Calculated properties

N-substituted o-HfO2 (Pca2₁, polar) with N on 3.12% of anion sites and compensating vacancies on 1.56% of O sites, (111) thin film, ε_biaxial = -2%, Hf32O61N2 supercell, coherent switching by interchange of the polar and spacer layers by DFT (PBEsol) (remark: not checked against measurements) -> transition-state energy for polarization switching, relative to the initial polar state 71.9 meV per formula unit, energy offset of the reversed-polarization state from the starting state, without dopant migration 40.2 meV per formula unit, Ps along c (ΔP/2) 55.6 μC/cm²
perovskite SrZrO3 with 1 Y for Zr and 1 Nb for Zr in 8 formula units, lowest arrangement found, stress-free, space group P-1, pseudocubic axes a ≤ b ≤ c by DFT (LDA) (remark: the same calculation in r2SCAN+rVV10 missed its lab check) -> soft TO mode frequency for E ∥ a 75 1/cm, soft-mode frequency along the b axis 91 1/cm, ω_soft (E ∥ c) 154 1/cm, soft-mode fraction of the ionic dielectric constant along a 0.14, fractional soft-mode contribution to ε_ion along b 0.28, soft-mode fraction of the ionic dielectric tensor component ε_ion,cc 0.17
Sr-Mo co-doped m-HfO2 (P21/c), 3.12 cat% Sr and 3.12 cat% Mo, stress-free, Hf30SrMoO64 SQS supercell, one configuration by DFT (r2SCAN) (remark: not checked against measurements) -> smallest pseudocubic lattice constant 5.127 Å, middle pseudocubic lattice parameter 5.196 Å, longest pseudocubic lattice parameter 5.298 Å
SiH3N(CH3)2* → SiH2N(CH3)2* + H* on Ni/Si-terminated NiSi(111) with 1.9 Cp/nm² preadsorbed, 1.54 nm² surface supercell by rev-vdW-DF2 (remark: this method missed its lab check on clean surfaces' barriers; an adsorbed state may be short-lived; the saddle has no imaginary mode on a rigid slab; the saddle is mainly another motion than the bond's breaking) -> intrinsic activation energy of the surface step, from the adsorbed reactant 0.11 eV
amorphous ternary oxide containing gallium and zinc in a mole ratio of 2 to 1, O atom (bonded to 2 Ga and 1 Zn; 2.98 Å from the defect) at interstitial H (charge -1; as H on metal; nearest metals Ga at 1.6 Å, Zn at 1.8 Å, Ga at 2.9 Å, Ga at 3.2 Å and Zn at 3.2 Å) by DFT (r2SCAN) (remark: such values missed their lab check; a learned potential made the glass; usually not the lowest form at this charge) -> ¹⁷O quadrupolar coupling constant C_Q 4.98 MHz, EFG tensor asymmetry 0.78
HfO2 [Pca21], Mg on Hf's site next to Ti on Hf's site, charge -1, spin 1/2, about C1 symmetry, nucleus: Hf with 7 O at 2.02 to 2.25 Å, 2.25 Å from the atom with the most spin by hybrid DFT (HSE06) (remark: this charge is never the stable one; the electron may be partly the host's own; the isotropic part lacks core polarization) -> Hf-177 isotropic HFCC -15.6 MHz, ¹⁷⁷Hf anisotropic hyperfine parameter b (A∥ = a + 2b) 0.32 MHz
Si DB with three C nearest neighbours near the interface of SiO2/4H-SiC, polar faces, 0.8 Å into the 4H-SiC from interface 1, the Si face, (0001), of 4H-SiC against SiO2, total charge 0, reaction: Si-H + H′2 → Si-H′ + HH′ by r2SCAN+rVV10 (remark: one path at one site in one model; an end point may not be fully relaxed; the reactants have a lower arrangement; the products have a lower arrangement; the same calculation in HSE06 missed its lab check) -> total-energy change from initial to final state 0.00 eV
dissociative electron attachment to GeFN(SiMe3)2 in the gas phase yielding the GeF⁻ anion and the neutral •N(SiMe3)2 radical, hmds: bis(trimethylsilyl)amido by B2GP-PLYP-D3(BJ)//ωB97X-D3(BJ) (remark: not checked against measurements) -> thermochemical reaction threshold ΔE(0 K) 3.29 eV